First-principles data

Within r2SCAN, As2BiSbZr4 (space group P-6m2) (remark: metallic, and in good metals electrons carry most of the heat) is found to have a Pugh's ratio B/G of 1.79, a speed of longitudinal sound waves of 4.99 km/s, a S-wave velocity VS of 2.83 km/s, a vm of 3.14 km/s, a Debye temperature TD of 330 K and a minimum lattice thermal conductivity κ_min of 0.74 W/(m K).
Within r2SCAN, Ca2RhPtP2 (space group Pmc21) (remark: metallic, and in good metals electrons carry most of the heat) is found to have a Pugh's ratio B/G of 2.32, a speed of longitudinal sound waves of 5.02 km/s, a S-wave velocity VS of 2.62 km/s, a vm of 2.93 km/s, a Debye temperature TD of 325 K and a minimum lattice thermal conductivity κ_min of 0.79 W/(m K).
Within r2SCAN, Sr3Zn2Sn4 (space group C2/m) (remark: metallic, and in good metals electrons carry most of the heat) is found to have a Pugh's ratio B/G of 1.45, a speed of longitudinal sound waves of 3.82 km/s, a S-wave velocity VS of 2.29 km/s, a vm of 2.53 km/s, a Debye temperature TD of 244 K and a minimum lattice thermal conductivity κ_min of 0.49 W/(m K).
Within r2SCAN, CuPtTi (space group I4mm) (remark: metallic, and in good metals electrons carry most of the heat) is found to have a Pugh's ratio B/G of 3.04, a speed of longitudinal sound waves of 4.81 km/s, a S-wave velocity VS of 2.30 km/s, a vm of 2.59 km/s, a Debye temperature TD of 317 K and a minimum lattice thermal conductivity κ_min of 0.89 W/(m K).